compound	symmetry	lab value	theory	result
Li5Ce3S8	R-3m	-	DFT-r2SCAN	plasma frequency 0.19 eV; rms Fermi velocity 0.17 ×10⁵ m/s; resistivity times mean free path 263 ×10⁻¹⁶ Ω m²; lowest plasma frequency 0.03 eV; highest plasma frequency 0.23 eV; resistivity times mean free path along best axis 177 ×10⁻¹⁶ Ω m²
wulfenite (lead molybdate)	I41/a	refractive index 2.405 (wulfenite, at 589 nm, in the basal plane), refractive index 2.28 (wulfenite, at 589 nm, along c)	r²SCAN shifted to the HSE06 gap	refractive index at 589 nm (across c) 2.39; refractive index at 589 nm (along c) 2.29
Rb2SrCaBr6	P21/c	-	r²SCAN+rVV10	volume 35.8 Å³ per atom
Lu3Ni8Al	P63/mmc	-	DFT-r2SCAN	unscreened plasma energy of free electrons 2.44 eV; least unscreened plasma energy over polarisations 2.10 eV; lowest plasmon 14.09 eV; plasmonic quality −ε1/ε2 at 633 nm 0.26; sunlight absorbed by an opaque piece 37 %; daylight through a 10 nm film 22 %
RbNpSnTe3	P21/m	-	r²SCAN+rVV10	site moments (Np) 3.83 μB
SnIrS4	C2/m	-	r²SCAN+rVV10	mean Bader charge (Sn) 1.58 e; mean Bader charge (Ir) 0.67 e; mean Bader charge (S) -0.56 e
SrInAsO	P63mc	-	DFT-r2SCAN	energy above hull 1 meV/atom; cohesive energy 4.16 eV/atom; density 5.25 g/cm³
Y2NbRu5Si2	P4/mbm	-	DFT-r2SCAN	field gradient Vzz (Si) 0.30 ×10²¹ V/m²; field gradient's asymmetry (Si) 0.70